Calculated properties

Within HSE06 with spin-orbit coupling, TlSe-type InGaSe₂ is found to have an Eg,dir − Eg (HSE06+SOC) of 0.06 eV and a HSE06 energy gap without minus with spin-orbit interaction of 0.02 eV. Within r²SCAN+DMFT at 600 K with a fixed double counting, orthorhombic VCr₂C₂ (space group Cmc2₁) (double counting: fixed, bands: r2scan, kelvin: 600) is found to have a magnetic-ion character at the poorer band edge in DMFT, set to 0 if gapless or if a wide band determines the gap of 0.00 %.